DFT results

Ru(CO)4* → Ru(CO)3* + CO* on Ru(0001) with 3.9 CO/nm² preadsorbed, periodic surface cell of 1.02 square nanometres by harmonic transition-state theory on r2SCAN+rVV10//rev-vdW-DF2 (remark: the same calculation in rev-vdW-DF2 missed its lab check on clean surfaces' barriers; the barrier may be far too high, as the top wasn't joined to the reactant; no saddle, as the path falls straight to the products; may be too fast, as any rise to the separated fragments isn't counted) => base-10 logarithm of the reaction probability per incident gas molecule at 300 °C, if not blocked by the layer 0.0
HCOOH* → CHOH* + O* on Mo(321) already carrying 3.6 × 10¹⁴ N(CH3)2/cm², periodic surface cell of 1.11 square nanometres by harmonic transition-state theory on optB88-vdW//rev-vdW-DF2 (remark: the same calculation in rev-vdW-DF2 missed its lab check on clean surfaces' barriers; any barrier to entering the layer is left out) => base-10 logarithm of the reaction probability per incident gas molecule at 300 °C, if not blocked by the layer 0.0
IrH(PF3)4* → Ir(PF3)4* + H* on Ir(111) already carrying 1.9 × 10¹⁴ PF3/cm², periodic surface cell of 1.61 square nanometres by harmonic transition-state theory on r2SCAN+rVV10//rev-vdW-DF2 (remark: the same calculation in rev-vdW-DF2 missed its lab check on clean surfaces' barriers; any barrier to entering the layer is left out; no saddle, as the path falls straight to the products; may be too fast, as any rise to the separated fragments isn't counted; further bonds break past the saddle) => base-10 logarithm of the reaction probability per incident gas molecule at 300 °C, if not blocked by the layer 0.0
the reaction Si3H8* → SiH3SiH2* + SiH3* on Si-terminated tetragonal WSi2(112) precovered with 8.0 Cl per nm², 1.24 nm² cell by harmonic transition-state theory on r2SCAN+rVV10//rev-vdW-DF2 (remark: the same calculation in rev-vdW-DF2 missed its lab check on clean surfaces' barriers; the layer has a lower arrangement that the search missed; the surface itself rearranges; counts from the reactant's rearranged layer; the top may be too high, as its layer is in a higher form than the reactant's; may include a further rebuilding of the surface) => base-10 logarithm of the reaction probability per incident gas molecule at 300 °C, if not blocked by the layer -20.8
reaction Co(acac)3* → Co(CH3C(O)CHC(CH2)O)(acac)2* + H* on Si-terminated CoSi2(111) precovered with 6.1 Co per nm², 1.49 nm² cell, acac: acetylacetonate by harmonic transition-state theory on RPBE//rev-vdW-DF2 (remark: the barrier may be too high, as the path starts above the reactants' lowest state; may be too fast, as any rise to the separated fragments isn't counted) => log10 of the probability of reaction per surface impingement from the gas at 300 °C -21.5
the reaction SiCl4* → SiCl3* + Cl* on Si-terminated NiSi2(111) precovered with 5.2 CH2CHCH2 per nm², 1.15 nm² cell by harmonic transition-state theory on optB88-vdW//rev-vdW-DF2 (remark: the same calculation in rev-vdW-DF2 missed its lab check on clean surfaces' barriers; the layer has a lower arrangement that the search missed; the surface itself rearranges; the search may have missed a lower arrangement of the layer; the barrier may be too low, as DFT didn't follow the whole path; may be too fast, as any rise to the separated fragments isn't counted) => base-10 logarithm of the reaction probability per incident gas molecule at 300 °C, if not blocked by the layer -16.8
reaction Cu(P(CH3)3)(Cp)* → Cu(Cp)* + P(CH3)3* on Al-terminated θ-CuAl2(001) precovered with 15.9 Al per nm², periodic surface cell of 1.83 square nanometres by harmonic transition-state theory on optB88-vdW//rev-vdW-DF2 (remark: the same calculation in rev-vdW-DF2 missed its lab check on clean surfaces' barriers; may be too fast, as any rise to the separated fragments isn't counted) => log10 of the probability of reaction per surface impingement from the gas at 300 °C 0.0
the reaction CH3CH(CH3)OH* → CH3CH(CH3)O* + H* on Rh(111) precovered with 3.0 CH2CHCH2 per nm², 1.01 nm² cell by harmonic transition-state theory on r2SCAN+rVV10//rev-vdW-DF2 (remark: the same calculation in rev-vdW-DF2 missed its lab check on clean surfaces' barriers; any barrier to entering the layer is left out; the slab's lower magnetic state isn't used; may be too fast, as any rise to the separated fragments isn't counted) => base-10 logarithm of the reaction probability per incident gas molecule at 300 °C, if not blocked by the layer -1.9